Formula & Space group & Method & Mixing energy relative to SnGe$_{2}$SiO$_{8}$ and HfGe$_{2}$SiO$_{8}$ in the Pm structure [meV/atom] \\
\hline
HfSnGe4Si2O16 & Cm & MACE-MPA-0 (machine-learned potential) & 1.882 \\